compound	case	method	remark	result
ZnTe (F-43m) at a substitutional N doping level of 2.8×10²⁰ cm⁻³ (Te-site dopant fraction x = 1.56%)	neutral dopants in a periodic supercell, undoped r2SCAN+rVV10 lattice parameters	r2SCAN	the same calculation in HSE06 missed its lab check	relative SOC shift of the hole optical mass in the pristine crystal under equivalent rigid-band hole doping 6 %
single S atom adsorbed on monolayer MoTe₂	-	transition-state theory on PBEsol	the same calculation in r2SCAN+rVV10 missed its lab check on barriers; the prefactor is assumed, and may be tenfold off	jump rate per path along the easiest diffusion direction at 25 °C 1.3e-05 s⁻¹; jump rate per path along the easiest diffusion direction at 100 °C 0.058 s⁻¹; jump rate per path along the easiest diffusion direction at 250 °C 910 s⁻¹; jump rate per path along the easiest diffusion direction at 400 °C 210000 s⁻¹
an uncharged 180° domain wall in an SnS-type monolayer of SiTe	started between two rows, two walls per 10 cells	r2SCAN+rVV10	not checked against measurements; the gap closes, so it's sensitive to the k-mesh; the wall may be at a saddle, and functionals differ widely	domain wall energy (negative if stripe domains are favored) 113.33 meV/Å
bare Al(111)	ordered monolayer of the alcohol C10H5F17O (R-OH → RO* + ½ H2, R = 1H,1H,2H,2H-perfluorodecyl), 2.9 molecules per nm², 1 per cell	BEEF-vdW on rev-vdW-DF2 geometries	not checked against measurements; a thicker slab binds a little more weakly	average reaction energy per adsorbate (uncoated surface and gas as reference, negative = favourable) -1.69 eV